Simulation summary

We ran HSE06 on an O atom (bonded to 1 Si at 1.62 Å and 1 Hf at 2.11 Å with an angle of 100°; 4.8 Å from the defect's centre; 0.8 Å into the amorphous SiO2 from the interface) at an O vacancy with 2 La in place of Hf and Zr beside it (charge -2; 0.8 Å into the orthorhombic Hf0.5Zr0.5O2 from the interface) in a stack of orthorhombic Hf0.5Zr0.5O2(100) on amorphous SiO2 (remark: one small model of the interface; the alloy is an ordered stand-in) and found that its intrinsic-atomic-orbital (IAO) charge of O (ground state) is -0.86 e. We ran LDA on rocksalt MgO with 4 Ga_Mg and 2 V_Mg per 16 f.u. (lowest-energy configuration found, zero stress, SG C2/m, pseudocubic a ≤ b ≤ c, single-domain, 0 K, strain held fixed) (remark: the same calculation in r2SCAN+rVV10 missed its lab check; r2SCAN+rVV10 misses the rise in permittivity seen in real (Be,Mg)O films) and found that its mean static permittivity is 13.9, its static permittivity along a is 10.4, its static permittivity along b is 10.8 and its static permittivity along c is 20.6.